{"formula": "trigonal SrHfV2O8", "sg": "P-3m1, no. 164", "xc": "r2SCAN meta-GGA", "lattice constant a [Å]": 5.598, "lattice constant c [Å]": 6.880, "density [g/cm³]": 4.411, "mean distance to the nearest neighbour [Å]": 1.803}
{"formula": "tetragonal Li2AlBSe4", "sg": "I-4, no. 82", "xc": "r2SCAN meta-GGA", "lattice constant a [Å]": 5.781, "lattice constant c [Å]": 9.846, "density [g/cm³]": 3.710, "mean distance to the nearest neighbour [Å]": 2.240}
{"formula": "TlSe-type InGaTe2", "sg": "I4/mcm, no. 140", "case": "+2% biaxial strain in the (110) plane", "xc": "r2SCAN meta-GGA", "lattice constant a [Å]": 8.571, "lattice constant c [Å]": 6.921, "density [g/cm³]": 5.748, "mean distance to the nearest neighbour [Å]": 2.861, "shortest distance from In to its first shell of neighbours [Å]": 3.460, "longest distance from In to its first shell of neighbours [Å]": 3.661}
{"formula": "tetragonal MgCd2Hg2Se5", "sg": "I-4m2, no. 119", "xc": "HSE06 hybrid DFT", "lattice constant a [Å]": 4.333, "lattice constant c [Å]": 30.51, "density [g/cm³]": 6.060, "mean distance to the nearest neighbour [Å]": 2.641, "shortest distance from Se to its first shell of neighbours [Å]": 2.588, "longest distance from Se to its first shell of neighbours [Å]": 2.671}
{"formula": "ZrNbSn", "sg": "I4/mmm", "xc": "r2SCAN meta-GGA", "lattice constant a [Å]": 4.061, "lattice constant c [Å]": 15.48, "density [g/cm³]": 7.878, "mean distance to the nearest neighbour [Å]": 2.902, "mean distance from Sn to its 9 nearest neighbours [Å]": 2.934}
{"formula": "tetragonal Sr2Cr3As2O2", "sg": "I-4m2, no. 119", "case": "-3% biaxial strain in the (001) plane", "xc": "r2SCAN meta-GGA", "lattice constant a [Å]": 3.930, "lattice constant c [Å]": 19.34, "density [g/cm³]": 5.705, "mean distance to the nearest neighbour [Å]": 2.351, "shortest distance from O to its first shell of neighbours [Å]": 1.965, "longest distance from O to its first shell of neighbours [Å]": 1.965}
{"formula": "tetragonal BaFeRhP2", "sg": "I-4m2, no. 119", "xc": "r2SCAN meta-GGA", "lattice constant a [Å]": 3.874, "lattice constant c [Å]": 12.59, "density [g/cm³]": 6.290, "mean distance to the nearest neighbour [Å]": 2.489, "mean distance from Ba to its 22 nearest neighbours [Å]": 3.669}
{"formula": "monoclinic CoPtSe4", "sg": "P2/m, no. 10", "xc": "r²SCAN+rVV10", "lattice constant a [Å]": 5.012, "lattice constant b [Å]": 3.622, "lattice constant c [Å]": 6.298, "density [g/cm³]": 8.278, "mean distance to the nearest neighbour [Å]": 2.396, "β of the conventional cell [°]": 90.61}
{"formula": "Sc2Co3Ga", "sg": "R-3m", "case": "-1% uniaxial strain along [1-100]", "xc": "r2SCAN meta-GGA", "lattice constant a [Å]": 4.971, "lattice constant c [Å]": 11.54, "density [g/cm³]": 6.747, "mean distance to the nearest neighbour [Å]": 2.533, "shortest distance from Ga to its first shell of neighbours [Å]": 2.402, "longest distance from Ga to its first shell of neighbours [Å]": 2.402}
{"formula": "rhombohedral Sc2CF2", "sg": "R-3m, no. 166", "xc": "HSE06+D3", "lattice constant a [Å]": 3.262, "lattice constant c [Å]": 21.59, "density [g/cm³]": 3.502, "mean distance to the nearest neighbour [Å]": 2.210, "shortest distance from C to its first shell of neighbours [Å]": 2.264, "longest distance from C to its first shell of neighbours [Å]": 2.264}
{"formula": "monoclinic VCl2", "sg": "C2/m, no. 12", "xc": "r²SCAN+D3(BJ)", "lattice constant a [Å]": 6.043, "lattice constant b [Å]": 3.607, "lattice constant c [Å]": 5.811, "density [g/cm³]": 3.195, "mean distance to the nearest neighbour [Å]": 2.472, "β of the conventional cell [°]": 91.11, "experiment": "VCl2 (P-3m1): density 3.09 g/cm³ (293 K)"}
{"formula": "tetragonal BeZn3Se4", "sg": "I-42m, no. 121", "xc": "HSE06 hybrid DFT", "lattice constant a [Å]": 5.565, "lattice constant c [Å]": 11.09, "density [g/cm³]": 5.039, "mean distance to the nearest neighbour [Å]": 2.331}
{"formula": "monoclinic RhCuTe4", "sg": "P2/m, no. 10", "xc": "r2SCAN meta-GGA", "lattice constant a [Å]": 5.411, "lattice constant b [Å]": 3.971, "lattice constant c [Å]": 7.203, "density [g/cm³]": 7.263, "mean distance to the nearest neighbour [Å]": 2.622, "β of the conventional cell [°]": 91.03}
{"formula": "cubic Ca6Mg2O", "sg": "Fm-3m, no. 225", "xc": "r2SCAN meta-GGA", "lattice constant a [Å]": 10.25, "density [g/cm³]": 1.881, "mean distance to the nearest neighbour [Å]": 2.724}
{"formula": "V2CGe MAX phase", "case": "at 9 GPa", "xc": "r2SCAN meta-GGA", "lattice constant a [Å]": 2.957, "lattice constant c [Å]": 11.89, "density [g/cm³]": 6.876, "mean distance to the nearest neighbour [Å]": 2.150, "shortest distance from Ge to its first shell of neighbours [Å]": 2.558, "longest distance from Ge to its first shell of neighbours [Å]": 2.558, "experiment": "V2CGe (MAX phase, P63/mmc) at ambient pressure: a = 3, c = 12.25 Å; V2CGe (P63/mmc) at ambient pressure: density 6.49 g/cm³ (theoretical density from lattice parameters)"}
{"formula": "cubic MgZn3O4", "sg": "P-43m, no. 215", "case": "at 6 GPa", "xc": "r2SCAN meta-GGA", "lattice constant a [Å]": 4.501, "density [g/cm³]": 5.178, "mean distance to the nearest neighbour [Å]": 1.941, "shortest distance from O to its first shell of neighbours [Å]": 1.933, "longest distance from O to its first shell of neighbours [Å]": 1.955, "change in volume [%]": -3.719}